formula & space group & method & theoretical energy gap [eV] \\
\hline
Gd4La2O9 & C2/m, No. 12 & HSE06 & 5.2 \\
ZnLi2Se2 & Pmm2, No. 25 & r²SCAN+rVV10 & 2.4 \\
Fe4Pt5B & P1 & r2SCAN & 0.0 \\
Al2Ga4Mg3Te12 & C2, No. 5 & HSE06 & 2.4 \\